DFT results

triclinic SrFeF<sub>6</sub> (space group P-1) / HSE06 / calculated energy gap: 1.98 eV
orthorhombic BaSr<sub>2</sub>SnO<sub>5</sub> (space group Immm) / HSE06 / calculated energy gap: 4.32 eV